According to ωB97X-D3(BJ), an intermediate formed when WBr₅ undergoes gas-phase ligand exchange with TiCl₄ to yield WBr₄Cl and TiBrCl₃ (doublet, with both the old and the new bonds) has an entropy minus the summed entropies of the isolated reactants, all at 1 bar and 298 K of -183.3 J/(mol K), a Br–Ti bond length (additional bond between the reactants) of 2.67 Å, a Br-Ti MBO (additional reactant–reactant bond) of 0.53, a Σq_Hirshfeld (atoms of reactant 1) of 0.15 e and an α minus β electron population on the first reactant's atoms of 0.99.

According to r²SCAN molecular dynamics, the recoil ejection of SiHCl from the surface of hydrogen-terminated Si₀.₅Ge₀.₅ (100)-(2×1) with singly capped dimer atoms, modified by adding 3.3 × 10¹⁴ cm⁻² of HCl (single trajectory, recoil energy 5.953 eV, whole SiHCl group kicked along the outward surface normal, 2 Si–Ge bonds to the surface, group's Si atom 3.49 Å below the topmost atom, 1.22 nm² cell, 0 K) has a pull-back force on SiHCl at 244 fs of 0.04 eV/Å.

At the r²SCAN+rVV10 level, the band of the O-H stretch of hydrogen-bonded OH bonded to Si (the 4th highest in wavenumber of 4 such; one mode per cell) at the reacting site before the step Si-O-H* + HfCl4 → Si-O-HfCl3* + HCl (earlier: SiCl4 binds at O-H and loses Cl as HCl, then H2O replaces the grafted group's Cl with OH, releasing HCl (three times)) on SiO₂(101) (α-cristobalite, 4.9 single silanols/nm²) (1.6 nm² surface cell) (remark: not checked against measurements) shows an IIR per cell (E ⊥ surface) of 8.1 km/mol.

According to optB88-vdW//rev-vdW-DF2, the reaction CH3CH2I* → C2H5* + I* on Ru(0001) precovered with 1.9 chd per nm² (1.59 nm² cell, chd: 1,3-cyclohexadiene) (remark: the same calculation in rev-vdW-DF2 missed its lab check on clean surfaces' barriers; further bonds break past the saddle) has an intrinsic activation energy of the surface step, from the adsorbed reactant of 0.17 eV and an ETS − E(separately adsorbed products) of 1.59 eV.

At the RPBE ΔSCF on r²SCAN+rVV10 geometries level, a Ti atom (bonded to 4 I, and to 4 Mo of the surface) of intact adsorbed TiI4 on clean Mo(110) surface (adsorption density 0.89 nm⁻²) (remark: not checked against measurements; partly dissociated, with a bond stretched by over 18%; at best metastable, as a reacted form is lower; less sure for a transition metal in a compound) shows a core-level Ti 2p3/2 binding-energy shift (relative to Ti bonded to 4 I in gaseous titanium tetraiodide, after adding the adsorbate-free surface's work function) of -4.45 eV.

According to DFT (PBEsol), one adsorbed chromium atom at a step with a triangular microfacet (B type) on the (111) surface of palladium (remark: the same calculation in r2SCAN+rVV10 missed its lab check on metal adatoms; the adatom is metastable, as it's lower once it enters or rearranges the surface; the program warned about an electronic state) has an adsorption energy at the step foot, relative to the free atom (negative = bound) of -4.284 eV.

At the r2SCAN meta-GGA level, layered hexagonal ZnS doped with 4.17 cat% Cd, held flat (fully relaxed, single Zn₄₆Cd₂S₄₈ SQS) (remark: not checked against measurements) shows an energy relative to the wurtzite phase of 340.7 meV per formula unit.

According to HSE06 + one-dimensional multiphonon theory, Ge_Si in sinoite (Si₂N₂O) (spin-polarized, total moment 0 μB at charge state 0 and 1 μB at charge state -1) (remark: one charge is never the lowest (negative U); from an extrapolated curve; such values missed their lab check badly, and real capture can be far faster) has a σn (direct multiphonon, 300 K, q = 0) of 3.6e-18 cm², a σn (direct multiphonon, 150 K, q = 0) of 1.1e-20 cm², a σn (direct multiphonon, 450 K, q = 0) of 4.7e-17 cm², a direct multiphonon electron capture coefficient at 300 K for the defect in charge state 0 of 6.3e-11 cm³/s and an Ea of the electron capture cross section around 300 K, defect initially in charge state 0 of 0.19 eV.

According to B3LYP-D4/C-PCM, the second transition state in the aqueous cleavage of the Si-C bond of Si(OH)2F-CH2SiH3 (a cluster model of SiC or SiCO) by HF with H3O⁺ (3 further explicit waters, etchant at 1 mol/L, its parts already together, associative path; at this point: Si-C breaks and H transfer) has a Si–C_LG distance (LG: leaving group) of 2.004 Å and an imaginary frequency (absolute value) of 442 1/cm.

At the rev-vdW-DF2 level, the band of the N-H stretch of weakly hydrogen-bonded NH bonded to three Ga (one mode per cell) at the reacting site after the step N-H* + HfCl4 → N-HfCl3* + HCl on GaN(10-10), with one NH2 on each top Ga and one H on each top N (1.0 nm² cell) (remark: the product may have lower forms) shows a mean internuclear distance r of the bonds taking part in the stretch of 1.035 Å.

At the r2SCAN meta-GGA level, Se_Si-Niᵢ in c-Si (spin-polarized, total moment 0 μB at charge state +2 and 1 μB at charge state +1) shows a ΔQ (+2/+1) of 1.09 amu^½ Å and a largest shift in atomic position between the relaxed +2 and +1 charge states of 0.12 Å.

At the PBEsol ΔSCF on r²SCAN+rVV10 geometries level, a C atom (in C2H5Zn; bonded to 3 H and C) of the adsorbed product of the step C-H* + ZnEt2 → C-ZnEt* + C2H6 on diamond(111):H with one H bonded to every top-layer C (adsorption density 1.14 nm⁻²) (remark: its lab check passed, but had no case like this; the product may have lower forms) shows a C 1s binding energy (referenced to the vacuum level of the adsorbate-free surface, calibrated to one measured line) of 289.05 eV and a C 1s chemical shift referenced to the substrate's own C 1s line of 0.67 eV.

At the r2SCAN meta-GGA level, cleavage fracture on (111) planes in PbSe [Fm-3m, No. 225] (split across an interplanar gap of 1.78 Å, exposing selenium on one face and lead on the opposite face) (remark: may depend on the slab's thickness) shows a largest magnetic moment on any atom after complete rigid separation of 0.35 μ_B.

At the r²SCAN+rVV10 level, an antiparallel bilayer of GaSe-type AlS on HfS2 sliding from AbC AccA to AbC BaaB stacking (stacking listed bottom to top, anions in uppercase, layers strained to a common in-plane lattice constant) (remark: not checked against measurements) shows a sliding energy barrier per cell from AbC AccA stacking of 17.18 meV per unit cell, a ΔE/A for sliding out of AbC AccA stacking of 1.539 meV/Å², an E_barrier for interlayer sliding out of AbC BaaB stacking of 6.98 meV per unit cell and an interlayer shear strength (τ_max) starting from AbC AccA stacking of 332 MPa.

According to PBEsol ΔSCF on HSE06 geometries, a Si atom (bonded to 4 Si at 2.36 to 2.63 Å; 2.1 Å from the defect's centre; 3.4 Å into the Si from the interface) at a Si vacancy (charge -1; spin moment 1 μB; 2.1 Å into the Si from the interface) in a stack of SiO2 on Si(001) under 1.5% biaxial tension (remark: atoms' shifts narrowly missed their lab check; one small model of the interface; atoms move off their sites; the frozen core made Si's shifts 12% too large in test molecules) has an initial-state (IS) core-level shift ΔEIS of Si 2p, with the mean binding energy inside the defect-free silicon taken as zero of -0.69 eV and a Si 2p final-state shift, referenced to the mean peak position in the interior of the pristine Si of -0.05 eV.

At the HSE06 on r²SCAN+rVV10 geometries level, ZrO₂ in the tetragonal P42/nmc phase with 3.12% anion-site N substitution and compensating vacancies on 1.56% of the O sites (in-plane lattice fixed to that of the (001)-oriented polar phase under 0% biaxial strain, own lowest-energy orientation, Zr₃₂O₆₁N₂ supercell) (remark: not checked against measurements) shows a computed Eg (counting any defect levels) of 4.92 eV.